DFT results

Task: estimate the CCSD(T)//PBE0-D3(BJ) result for the gas-phase reaction InMe2(OiPr) + HF → InMe2F + iPrOH (remark: not checked against measurements).
Answer: enthalpy of reaction at 298 K -35.0 kJ mol⁻¹

Task: estimate the ωB97X-D3(BJ) result for gaseous BaCl (name: barium monochloride).
Answer: Hirshfeld charge q(Ba) 0.45 e, Hirshfeld charge q(Cl) -0.45 e, Hirshfeld atomic spin population of barium 0.98 and Hirshfeld atomic spin population of chlorine 0.01

Task: estimate the optB88-vdW//rev-vdW-DF2 result for Ti(cyclo[CCHCHCHCH])Cl3 adsorbed on Si-terminated C49-TiSi2(021) (axes a < c < b) (remark: the same calculation in rev-vdW-DF2 missed its lab check).
Answer: ΔE_form (ref. Ti(s), CH₄(g), HCl(g), H₂(g)) -0.08 eV

Task: estimate the DD-PBE0 result for substitutional N at the O site in a-InGaZnO with In:Ga:Zn = 3:1:1 (O site, first coordination shell in the undefected structure: 2 Zn (1.91, 1.94 Å) + 1 In (2.10 Å)) (remark: a learned potential made the glass; not checked against measurements, and a related check on crystals missed; a single hole may be bound too weakly; one site in one model; may include the glass's own relaxation).
Answer: (0/-) thermodynamic transition level below the conduction band edge 0.38 eV and (0/-) thermodynamic transition level above the valence band edge 2.63 eV

Q: What does HSE06 give for one added water molecule (whole or as two hydroxyls) in amorphous In-Ga oxide (In:Ga = 1:1) (at a site beside a void where it rests at charge 0 as two hydroxyls, with O bonded to In at 2.16 Å, In at 2.16 Å, Ga at 2.17 Å, and O bonded to Ga at 2.09 Å, In at 2.18 Å) (remark: a learned potential made the glass; not checked against measurements, and a related check on crystals missed; one site in one model)?
A: The dissociation energy ΔE_diss (intact molecule → two hydroxyls) is -0.07 eV.

Task: estimate the r2SCAN result for W on Al's site in α-Al2O3 (space group R-3c) (in its lowest form at each charge) (remark: the supercell may bias an open shell's anisotropy; not checked against measurements).
Answer: slope of defect formation energy vs. (001) biaxial tensile strain, charge state +2, Fermi level at VBM -69 meV/%, strain derivative of the defect formation energy for uniaxial stress along [100] (tensile strain positive), charge state +2, E_F at the VBM, minimum over defect orientations -43 meV/% and max ∂E_form/∂ε for [100] uniaxial stress, tension positive, maximum taken over orientations, charge state q = +2, ε_F = VBM 2 meV/%

Task: estimate the r2SCAN result for the Hᵢ-Hᵢ associate in baddeleyite-type hafnium(IV) oxide (μ_tot(q = -1) = 1 μB, μ_tot(q = -2) = 0 μB, q = -1 in a metastable atomic configuration) (remark: one charge is never the lowest (negative U); it has rearranged away from the named sites; the pair isn't bound at some charges; such barriers missed their lab check, and real ones can be far lower).
Answer: electron capture barrier E_b (classical, CCD, initial charge state q = -1) 0.06 eV and nonradiative electron capture barrier in the Marcus approximation, charge state -1 before capture 0.13 eV

Q: What does transition-state theory on r²SCAN+rVV10 give for one He atom in HfAl₂O₅ with an amorphous structure (at one supercell's bottleneck, ringed by 4 Al, 2 Hf and 6 O atoms and centred 1.83 Å from the nearest atom of the empty host, with a closest He–O contact of 2.07 Å) (remark: not checked against measurements; a learned potential made the glass; uncertain by an order of magnitude or more; a real film may be far more permeable)?
A: The log10 permeability coefficient (mol m⁻¹ s⁻¹ Pa⁻¹) for that cell at 25 °C, dilute gas is -34.9, the log10 permeability coefficient (mol m⁻¹ s⁻¹ Pa⁻¹) for that cell at 200 °C, dilute gas is -27.0 and the log10 permeability coefficient (mol m⁻¹ s⁻¹ Pa⁻¹) for that cell at 400 °C, dilute gas is -23.0.

Q: What does PBEsol give for the F atom occupying a grain-boundary interstice in hcp Ru, asymmetric 70° boundary, (10 6̄ 4̄ 1)/(8 6̄ 2̄ 9̄) (rank 26 among 79 sites, lowest MLIP energy first, solute density 0.99 nm⁻²) (remark: not checked against measurements; it moved off that site as it relaxed)?
A: The binding energy relative to the solute's most stable bulk Ru site, negative when bound is -2.21 eV.

Q: What does r²SCAN+rVV10 give for the etch step (*O)3SiF + H2O(g) + H2O(g) → (*O)2SiF(OH) + *OH + H2O(g) (H2O breaking the Si-O back bond, with a second H2O as the proton's relay) on α-cristobalite SiO₂(101) slab terminated by 4.9 single Si–OH groups per nm² of surface (cell area 1.63 nm²)?
A: The position of the slab's highest occupied electronic level after the step and loss of any gaseous product (vacuum level set to zero) is -8.06 eV, the slab LUMO energy vs. vacuum after reaction, with any gas-phase product removed is -1.51 eV and the shift in the out-of-plane dipole per cell relative to the pre-step surface (positive toward vacuum, after reaction and loss of any volatile product) is 0.06 e Å.

Q: What does TASK on r²SCAN geometries give for C2/m β-Ga₂O₃ with 5.56% S-for-O substitution (3.2×10²¹ dopants per cm³) (periodic array of neutral dopants, site beside 3 Ga (1 of them tetrahedral), at the undoped r2SCAN lattice, no spin-orbit coupling) (remark: not checked against measurements; the valence band edge is ill-defined)?
A: The theoretical mean energy of the S p level in the gap (above the valence band edge) is 0.49 eV, the theoretical bottom of the S p level in the gap (above the valence band edge) is 0.11 eV, the theoretical top of the S p level in the gap (above the valence band edge) is 0.76 eV, the S p gap-state occupancy is 100 % and the share on S of the S p level in the gap is 33 %.

Q: What does HSE06 give for an O vacancy in a stack of monoclinic HfO₂(010) sandwiched between Mo(110) electrodes (2.2 Å from the outermost atomic plane of the electrode at interface 2, coordinated by 2 Hf and 1 Mo, 9.4×10¹³ cm⁻²) (remark: one site in one model; not checked against measurements)?
A: The formation energy at the metal gate Fermi level, chemical potential from O₂ molecules is 4.25 eV, the gettering energy of this site's O into interior interstitial sites of the electrode (negative = favorable) is 3.77 eV and the reaction energy for moving this site's oxygen atom to the nearer interface (negative = exothermic) is -0.47 eV.

Task: estimate the PBEsol on HSE06 geometries result for the Ni_{Ga} defect in wurtzite gallium mononitride (charge 0, spin 3/2, about C3v symmetry, nucleus: Ni with 4 N at 1.94 to 1.95 Å, part of the defect and with the most spin).
Answer: Voronoi atomic spin population ρ 1.701 electrons

Task: estimate the optB88-vdW//rev-vdW-DF2 result for V₂B₃ (space group Cmcm) (remark: not checked against measurements).
Answer: Δ_fH at T = 298 K within the harmonic approximation -0.768 eV per atom

Q: What does RPBE//rev-vdW-DF2 give for *SiH₂Cl₂ → *SiH₂Cl + *Cl over Co(0001) (remark: it probably has a faster way to split; only an estimate, as no saddle converged; a reactant or product has no intact minimum)?
A: The apparent activation energy relative to the gas-phase reactant is 0.11 eV.

Q: What does r²SCAN+rVV10 give for the reaction Si-N + HF → Si-F + H-N of one molecule with one Si-N bond in hydrogenated amorphous silicon carbon nitride (SiCN:H) with 39 at.% H (model composition Si₃₆N₂₂C₂₈H₅₄) (at one 1.73 Å bond picked as typical, with the attacked Si bonded to 1 H and 3 N, and the leaving N to 3 Si at angles of 100° and 131° to the bond, with the molecule beside it, before it reacts) (remark: the glass is a bond-switching model)?
A: The Bader charge on Si at the site of attack is 2.99 e, the Bader charge of the leaving nitrogen is -2.30 e, the AIM charge on the fluorine atom from the reactant molecule is -0.80 e and the QTAIM charge of the transferred H atom is 0.71 e.